{"compound": "Y-Pt-Ga compound YPt9Ga2", "space_group": "No. 123", "system": "neutral interstitial hydrogen (H_i), 24-atom host supercell, chemical potentials taken from the elemental phases", "method": "DFT (r2SCAN)", "defect formation energy [eV]": 0.11}
{"compound": "sodium titanium oxide (Na4TiO4)", "space_group": "No. 2", "system": "neutral missing sodium atom (VNa) (site 3 of 4), 36-atom host supercell, chemical potentials taken from the elemental phases", "method": "r2SCAN+rVV10", "remark": "doubtful: it includes the strain energy of another functional's geometry", "defect formation energy [eV]": 4.45}
{"compound": "Ru2BiO6", "space_group": "P-31m", "system": "neutral Ru vacancy, 27-atom cell, from the pure elements", "method": "AM05", "remark": "doubtful: it includes the strain energy of another functional's geometry", "defect formation energy [eV]": 3.29}
{"compound": "W2Se3Te", "space_group": "P-6m2", "system": "neutral Se interstitial, 48-atom cell, from the pure elements", "method": "r2SCAN+rVV10", "remark": "doubtful: the cell, or its vacuum, may be too small for this result", "defect formation energy [eV]": 1.45}